First-principles data

r2SCAN+rVV10 predicts that Fe₆Co₅Ni (space group No. 65) has a density of states within about 0.4 eV of the Fermi level of 0.619 states/eV per atom, a spin polarisation near the Fermi level of -56.72 % and a largest spin moment on one atom of 3.097 μB.